Calculated properties

elemental rhodium (Rh) (Fm-3m, No. 225), freestanding 0.76 nm thick membrane with (100) surface orientation, made, 4 atomic layers thick, top surface covered by an ordered nitrogen overlayer at 6.9 atoms nm⁻², T = 300 K, current ∥ [011] by PBEsol on rescaled r²SCAN geometries (remark: not checked against measurements) -> ballistic Landauer conductance per width 12.7 G₀/nm, G_ballistic/A 1.30 ×10¹⁵ S/m², ballistic conductance per unit area normalised by its bulk value 0.559, σ/σ_bulk (same constant τ) 0.347
gas-phase dissociative ionization e⁻ + SiH(NHtBu) → SiH⁺ + NHtBu + 2 e⁻ by B2GP-PLYP-D3(BJ)//ωB97X-D3(BJ) (remark: not checked against measurements) -> 0 K thermochemical threshold energy 12.18 eV
XeF2 on a Si(100)-(2×1) slab whose dimer atoms each carry one Cl, coverage 0.85 per nm², reacted: split into Xe (unbound) and 2 × F (on Si), 2 Xe-F bonds opened by rev-vdW-DF2//r²SCAN+rVV10 (remark: not checked against measurements; other products may be lower) -> adsorption energy of the reacted state relative to the gas-phase molecule (negative if exothermic) -5.78 eV
amorphous phase of In-Ga-Zn-O with 1:1:2 cation stoichiometry, O atom (bonded to 2 Ga and 1 Zn; 3.83 Å from the defect) at an O vacancy holding two H (charge 0; as two H on metals; the missing O was bonded to 2 In and 2 Zn; nearest metals Zn at 2.1 Å, Zn at 2.2 Å, In at 2.2 Å, In at 2.5 Å and Zn at 3.5 Å) by r2SCAN meta-GGA (remark: not checked against measurements; a learned potential made the glass; with the core hole its sign may differ) -> initial-state oxygen 1s core-electron binding energy minus its mean value in the film without defects 0.34 eV, initial-state O 1s core-level binding energy shift relative to the same atom in the defect-free structure 0.14 eV